Simulation summary

Crystal  Space group  Case  Method  Result  experiment
orthorhombic CaAl2ThO6  Pmn21  -  r²SCAN  shear modulus μ 121 GPa; Young's modulus of elasticity 301 GPa  -
(110) tetragonal ZnHfTa2O8 surface  P-421m  -  r²SCAN  electron affinity at the semilocal level 4.09 eV; semi-local DFT ionization potential (IP) 7.61 eV  -
Ag2MgSn2Cl8  Pnn2  -  an optimally tuned hybrid (PBE-based, with a spin-orbit correction)  excess of the minimum direct energy gap over E_g as predicted by the optimally tuned hybrid 0.04 eV  -
orthorhombic Li2Si2O5  Ccc2  -  r²SCAN  mass per unit volume 2.46 g/cm3; formation energy with respect to competing phases -2 meV/atom; atomization energy per atom 5.80 eV/atom  density = 2.454 g/cm³ (orthorhombic)
TaW4GeB2  I4/mcm  (102) surface  r²SCAN  surface energy 2.80 J/m^2  -
tetragonal GaSnTaO6  P42nm  -  r²SCAN  cell volume per atom 11.3 Å³ per atom  -
LiMnPO4  Cmcm  -  r²SCAN+U  mass per unit volume 3.56 g/cm3; formation energy with respect to competing phases 17 meV/atom  LiMnPO4 (lithiophilite, Pnma): density = 3.5 g/cm³
BaNbF7  Pa-3  -  HSE  computed electronic band gap 7.15 eV  -
monoclinic Mo2SbS2  P21/m  -  r²SCAN  mass per unit volume 6.53 g/cm3; formation energy with respect to competing phases -7 meV/atom; atomization energy per atom 4.55 eV/atom; DOS at the Fermi level 0.36 per eV per atom  -
alpha-GeTe  -  -  rev-vdW-DF2  mass per unit volume 6.02 g/cm3; formation energy with respect to competing phases -52 meV/atom  density = 6.14 g/cm³
LuBeAlO4  Pnma  -  GGA-PBEsol  formation energy per atom -3.19 eV/atom  -
orthorhombic Ti3Ru6AlGe2  Immm  -  r²SCAN  computed electronic band gap 0.00 eV  -